{"formula": "YTiBr₆", "sg": "R3, rhombohedral", "xc": "HSE06+D3(BJ)", "largest spin moment on one atom [μB]": 0.901}
{"formula": "Ni₈AgAu", "sg": "P2/m, monoclinic", "xc": "SevenNet-l3i5 (machine-learned potential)", "formation energy [eV/atom]": 0.2}